First-principles data

DFT-PBEsol run on V₂Ir (I4/mmm) finished: heat of formation = -0.36 eV per atom
DFT-r2SCAN run on CoRu₂Cu (P4/mmm) finished: heat of formation = 0.30 eV per atom
DFT-PBEsol run on LuLiSn₂ (P4/nmm) finished: heat of formation = -0.47 eV per atom
DFT-PBEsol run on MnFe14Si (Cmmm) finished: heat of formation = -0.07 eV per atom
SCAN+rVV10 run on Cs₂KRuC₆N₆ (Fm3̄m) (remark: doubtful: it includes the strain energy of another functional's geometry) finished: heat of formation = -0.17 eV per atom
DFT-r2SCAN run on Gd₆GeTe₃Se₂ (C2/m) (remark: not the ground state) finished: heat of formation = -1.68 eV per atom
MACE-MPA-0 (machine-learned potential) run on Ba3P2O2Te6 (P-3m1) finished: heat of formation = -1.26 eV per atom
DFT-PBEsol run on Sc₂PtAl₄Si₂ (I4/mmm) finished: heat of formation = -0.67 eV per atom
DFT-PBEsol run on AuBiAs (P2₁3) finished: heat of formation = -0.02 eV per atom
rev-vdW-DF2 run on SnSeHBr (R3m) finished: heat of formation = 0.01 eV per atom
vdW-DF2 run on Nb3CrAl2C2 (P3m1) (remark: doubtful: it includes the strain energy of another functional's geometry) finished: heat of formation = -0.34 eV per atom
GAM run on GaAlPBi (Pmn2₁) (remark: doubtful: it includes the strain energy of another functional's geometry) finished: heat of formation = 0.26 eV per atom
DFT-r2SCAN run on Pd₅NiSi₆ (C2/m) (remark: doubtful: it includes the strain energy of another functional's geometry) finished: heat of formation = -0.16 eV per atom
DFT-HSE06 run on Cd₄AsSe₂I (Aem2) finished: heat of formation = -0.57 eV per atom
SG4 run on BaSrB2F10 (Imm2) (remark: doubtful: it includes the strain energy of another functional's geometry) finished: heat of formation = -3.27 eV per atom
PET-OMAD-S (machine-learned potential) run on Hf3Si4C2Ge5 (R3m) finished: heat of formation = 0.17 eV per atom
PET-MAD-S 1.6 (machine-learned potential) run on ZnPb₃S₃Se (Pmmm) finished: heat of formation = -0.59 eV per atom
SG4 run on Cu₂HgIn₂Se₅ (Cm) finished: heat of formation = -0.33 eV per atom
DFT-r2SCAN run on Ca2Cu3Zn (R-3m) (remark: doubtful: it includes the strain energy of another functional's geometry) finished: heat of formation = -0.12 eV per atom
WC run on Ag₉InSn₂ (P6̄m2) (remark: doubtful: it includes the strain energy of another functional's geometry) finished: heat of formation = 0.06 eV per atom
DFT-r2SCAN run on Li2TaBiO6 (R3) finished: heat of formation = -2.16 eV per atom
MACE-MPA-0 (machine-learned potential) run on Ga₂AlPAs₂ (P3m1) finished: heat of formation = -0.42 eV per atom
MACE-MPA-0 (machine-learned potential) run on Co₂IrNi (P4/mmm) finished: heat of formation = 0.05 eV per atom
optB88-vdW run on GeSSe (Ima2) finished: heat of formation = -0.29 eV per atom
MS-PBEl run on Fe2Co4AlGa (P4/nmm) (remark: doubtful: it includes the strain energy of another functional's geometry) finished: heat of formation = -0.41 eV per atom
DFT-HSE06 run on CSe2 (Pbcn) (remark: doubtful: it includes the strain energy of another functional's geometry) finished: heat of formation = 0.72 eV per atom
DFT-r2SCAN run on Fe₂PtMnNi₄ (P4/mmm) finished: heat of formation = -0.16 eV per atom
DFT (LDA) run on ordered Ba₀.₂₅Sr₀.₇₅AuSn (C2/m) (remark: doubtful: it relaxed to a cell whose proportions differ from the given one's by over 8%) finished: heat of formation = -0.74 eV per atom
DFT-r2SCAN run on SrNiP₆ (C2/m) finished: heat of formation = -0.42 eV per atom
WC run on ZrTa₆C₇ (C2/m) (remark: doubtful: it includes the strain energy of another functional's geometry) finished: heat of formation = -0.78 eV per atom
DFT-PBEsol run on Ti₄AuAsC₂ (P6̄m2) finished: heat of formation = -0.84 eV per atom
MS1 run on In₂Ag₂Sn₃ (I4/mmm) (remark: doubtful: it includes the strain energy of another functional's geometry) finished: heat of formation = 0.03 eV per atom